Q: What does r²SCAN give for LiNiAl4As2 (space group R-3m)?
A: The bulk modulus B_0 is 63 GPa.

Task: estimate the r²SCAN result for AlTi4N5 (space group P3m1).
Answer: bulk modulus B_0 273 GPa

Task: estimate the r²SCAN result for HfTi3N5 (space group C2/m, monoclinic).
Answer: bulk modulus B_0 254 GPa

Q: What does r2SCAN+U give for Cd2FeNbO6 (space group R3, rhombohedral)?
A: The bulk modulus B_0 is 164 GPa.

Q: What does r²SCAN give for NiPt3P8 (space group R-3, rhombohedral)?
A: The bulk modulus B_0 is 178 GPa.

Task: estimate the r2SCAN+rVV10 result for CsZnBiSb (space group I4/mmm).
Answer: bulk modulus B_0 27 GPa

Q: What does r²SCAN give for Ti3B2N2 (space group R-3m, rhombohedral)?
A: The bulk modulus B_0 is 278 GPa.

Q: What does r2SCAN+U give for Tl2VO3 (space group Pnma, orthorhombic)?
A: The bulk modulus B_0 is 28 GPa.

Task: estimate the r2SCAN+rVV10 result for Tl2ZnSiTe4 (space group I-42m).
Answer: bulk modulus B_0 29 GPa

Task: estimate the r²SCAN result for LiSi3B (space group Pnma).
Answer: bulk modulus B_0 93 GPa

Q: What does GGA-PBEsol give for HfZr2TiReOs3 (space group P4mm, tetragonal)?
A: The bulk modulus B_0 is 232 GPa.

Task: estimate the r²SCAN result for Nb3Mo2Tc3 (space group Pmmm).
Answer: bulk modulus B_0 256 GPa